DFT results

We ran DFT-r2SCAN on the 121Sb Mössbauer spectrum of La2Pt4BiSb3 [P-4m2] and found that its site-averaged isomer shift δ_IS (rel. to InSb) is 1.23 mm/s.

When TlLuBeS3 [#63] is calculated with DFT-r2SCAN, the effective electron mass in the a direction is 0.73 m₀, the effective electron mass in the b direction is 2.9 m₀ and the effective electron mass in the c direction is 3.0 m₀.

We ran DFT-r2SCAN on La2Ir3GaAl4 [#115] and found that its shortest Ga–Al bond length is 2.54 Å, its shortest Ir–Al bond length is 2.54 Å and its shortest La–Ir bond length is 3.25 Å.

We ran DFT-r2SCAN on FrPa2F11 [Ibam] and found that its mean Bader effective charge Q_B of Fr is 0.98 e, its mean Bader effective charge Q_B of Pa is 3.30 e and its mean Bader effective charge Q_B of F is -0.69 e.

When Sr3Ga2Al4 [#12] is calculated with DFT-r2SCAN, the ε_1 at 633 nm is 4.5 and the ε″(633 nm) is 26.

We ran DFT-r2SCAN on Ta3Al2 [P4132] and found that its calculated band gap including spin-orbit coupling is 0.00 eV.

We ran DFT-r2SCAN on LiPSeS2 [C2/m] and found that its splitting of the top two valence bands is 0.34 eV.

We ran DFT-r2SCAN on PdCrSnO6 [#102] and found that its tin 5p occupation number per atom is 0.8, its mean energy of the filled tin 5p states measured from the valence band edge is -4.87 eV, its oxygen 2p occupation number per atom is 4.9 and its mean energy of the filled oxygen 2p states measured from the valence band edge is -3.46 eV.

When Ba2RhPt [#38] is calculated with DFT-r2SCAN, the small-sphere absorption in water over the 400–700 nm range is 14 μm²/μm³ and the small-sphere absorption in water over the 700–1350 nm range is 5.3 μm²/μm³.

We ran r2SCAN+U on K2Mn3V2O8(CO3) [#176] and found that its VB1–VB2 splitting in the spin channel of the VBM is 0.04 eV.

When Sr4Ga3 [#147] is calculated with DFT-r2SCAN, the shear modulus G is 12.1 GPa, the elastic modulus (E) is 31.3 GPa, the Poisson's ratio is 0.29, the ρ is 3.90 g/cm^3, the bulk modulus is 25.1 GPa and the A^U is 0.73.

When Fe3Ir13 [Amm2] is calculated with DFT-r2SCAN, the magnetic moment is 0.00 μB/atom.

When HgCd3Se4 [Pmn21] is calculated with r2SCAN+rVV10, the shortest Cd–Se bond length is 2.64 Å and the shortest Hg–Se bond length is 2.66 Å.

We ran DFT-r2SCAN on Er5Mg24 [I-43m] and found that its small-sphere absorption in water over the 400–700 nm range is 14 μm²/μm³ and its small-sphere absorption in water over the 700–1350 nm range is 3.4 μm²/μm³.

We ran DFT-r2SCAN on LuSb2O4I [#123] and found that its electron density-of-states effective mass is 0.23 m₀, its effective density of states for electrons at room temperature is 2.7e+18 cm⁻³, its CB1–CB2 separation is 1.70 eV, its hole effective mass m_h* is 0.63 m₀, its hole density-of-states effective mass is 2.9 m₀ and its effective density of states in the valence band at room temperature is 1.2e+20 cm⁻³.

We ran DFT-r2SCAN on Ti3Cu4Si6 [#139] and found that its titanium 3d occupation number per atom is 3.2, its occupied Ti 3d band centre relative to E_F is -2.07 eV, its copper 3d occupation number per atom is 9.7, its occupied Cu 3d band centre relative to E_F is -4.15 eV, its silicon 3p occupation number per atom is 3.1 and its occupied Si 3p band centre relative to E_F is -4.14 eV.

We ran DFT-r2SCAN on Tb2Al [#62] (remark: metallic, and in good metals electrons carry most of the heat) and found that its bulk/shear modulus ratio is 1.89, its v_l is 3.65 km/s, its transverse acoustic velocity is 2.03 km/s, its average speed of sound is 2.26 km/s, its Debye temperature T_D is 226 K and its minimum lattice contribution to the thermal conductivity is 0.48 W/m-K.

We ran DFT-r2SCAN on ErRuGa3 [#221] and found that its interband contribution to ε_2 at 0.5 eV is 42, its interband contribution to ε_2 at 0.75 eV is 24, its interband contribution to ε_2 at 1 eV is 17, its interband contribution to ε_2 at 1.25 eV is 18, its interband contribution to ε_2 at 1.5 eV is 22 and its interband contribution to ε_2 at 2 eV is 24.

When MgGa2Al2 [I4/mmm] is calculated with DFT-r2SCAN, the free-carrier plasma energy without interband screening is 6.49 eV, the minimum Drude plasma frequency over polarization directions is 4.93 eV, the lowest plasmon energy is 14.14 eV, the total solar absorptance of an opaque surface is 35 %, the T_lum (film thickness 10 nm) is 5 % and the width of the photon-energy range with hyperbolic dispersion is 0.00 eV.

We ran DFT-r2SCAN on Y6Cu2Au [#71] and found that its average Bader volume per Y atom is 21.8 Å^3, its average Bader volume per Cu atom is 27.7 Å^3 and its average Bader volume per Au atom is 42.5 Å^3.

When BaNbF6 [#166] is calculated with DFT-r2SCAN, the T_C is 0.99 K, the MFA critical temperature T_c is 1.3 K, the T_CW is 1.3 K, the total magnon bandwidth W_mag is 1.2 meV, the spin wave stiffness D is 3.1 meV Å² and the exchange stiffness constant A_ex is 0.01 pJ/m.

We ran DFT-r2SCAN on Pd4PtAu [P4/mmm] and found that its average interband ε₂ between 800 and 2500 nm is 49.

When Cs2TlCrBr6 [#225] is calculated with r2SCAN+U+rVV10, the VB1–VB2 splitting in the spin channel of the VBM is 0.33 eV.

When KNdGeS4 [#4] is calculated with r2SCAN+rVV10, the magnitude of e²qQ/h at the Ge site is 14.4 MHz and the frequency of the uppermost Ge NQR line is 2.33 MHz.

When ScHf2Sb [#63] is calculated with DFT-r2SCAN, the average Bader volume per Sc atom is 13.4 Å^3, the average Bader volume per Hf atom is 20.4 Å^3 and the average Bader volume per Sb atom is 37.6 Å^3.

When MnO2 [#166] is calculated with r2SCAN+U+rVV10, the saturation magnetic polarisation J_s is 1.01 T.

When Ca2CdSnBr8 [#10] is calculated with r2SCAN+rVV10, the mean Bader effective charge Q_B of Ca is 1.57 e, the mean Bader effective charge Q_B of Cd is 1.12 e, the mean Bader effective charge Q_B of Sn is 1.23 e and the mean Bader effective charge Q_B of Br is -0.69 e.

We ran DFT-r2SCAN on Ni2Al5 [#15] and found that its shear modulus G is 57.2 GPa, its elastic modulus (E) is 148 GPa, its Poisson's ratio is 0.29, its ρ is 4.23 g/cm^3, its bulk modulus is 118 GPa and its A^U is 0.66.

We ran DFT-r2SCAN on AuIn8Bi2 [C2/m] and found that its color coordinate L* is 89, its a* coordinate in CIELAB color space is 1, its CIE 1976 b* coordinate is 1 and its chroma in the CIE L*a*b* colour space is 1.

When Ra3MnPaS6 [#167] is calculated with r2SCAN+rVV10, the radium electric field gradient (V_zz) is 13.0 ×10²¹ V/m², the electric field gradient asymmetry η at the radium nucleus is 0.02, the manganese electric field gradient (V_zz) is -0.80 ×10²¹ V/m², the electric field gradient asymmetry η at the manganese nucleus is 0.00, the magnitude of e²qQ/h at the Mn site is 6.42 MHz and the frequency of the uppermost Mn NQR line is 1.93 MHz.

We ran GW (G₀W₀@r2SCAN) on YSc2N3 [#164] and found that its calculated bandgap is 1.06 eV.

When Nb3Co3Ir2 [#47] is calculated with DFT-r2SCAN, the max. atomic-sphere spin moment m_s is 1.67 Bohr magnetons.